First-principles data

formula	space group	case	theory	enthalpy of formation [eV/atom]
ordered Mg0.25Cd0.25Zn0.5Se	I-4, No. 82	-	r2SCAN	-0.97
Li4Mo4N16Re3Ta3	Amm2, No. 38	-	r2SCAN	-0.87
NbIn	P4/nmm	-	r2SCAN+rVV10	-0.02
CoSn4	Ccce	-	r2SCAN	0.09
Dy2H2N	P-3m1, No. 164	-	r2SCAN+rVV10	-1.32
KBaBiSnO6	F-43m	-	r2SCAN	-1.84
aluminium thiophosphate	I-4, No. 82	-	HSE06	-0.65
BiCu2S4Sb	Pmn21, No. 31	-	r2SCAN+rVV10	-0.35
Al7B12Cd3	P-6m2, No. 187	-	r2SCAN	-0.01
CoGe2RhSc2	P21/m, No. 11	-	r2SCAN	-0.86
Pb3Te4Tl	Pm-3m, No. 221	-	r2SCAN	-0.42
Ti16Ni48C	P3m1	no spin	r2SCAN	-0.43